Computed values

At the r2SCAN+U level, MnLiKO$_{2}$ (space group C2/m) (T/K = 300) shows an upper cut-off frequency enclosing 50% of the integrated spectral thermal conductivity κ(ω) for 100 nm grains of 84 cm-1 and an upper cut-off frequency enclosing 90% of the integrated spectral thermal conductivity κ(ω) for 100 nm grains of 269 cm-1.

According to r2SCAN+SOC, electrons in VTaO$_{5}$ (space group Pnma) has a maximum power factor per unit relaxation time (PF/τ) for Seebeck magnitudes ≥ 100 μV/K at 300 K of 4.6 ×10¹⁰ W/(m K² s).

According to r2SCAN and r2SCAN+rVV10, KDyS2 (space group R-3m) has a max. polar LO freq. of 304 cm-1.

At the DFT (r2SCAN) level, RuY$_{3}$ (space group Pnma) shows a superconducting gap Δ of 0.016 meV, a London length λ$_{L}$ of 130 nm, a SC coherence length (ξ) of 2300 nm, a renormalized Sommerfeld coefficient γ$_{0}$(1 + λ$_{ep}$) of 7.9 mJ/(K² mol of formula units), an electronic density of states N(E$_{F}$) for both spin directions of 0.61 per eV per atom and an unscreened plasma energy ħω_pl of 1.8 eV.